Computed values

According to GGA-PBEsol, an atomically thin sheet of copper monotelluride (CuTe) has a work function φ of 4.4 eV.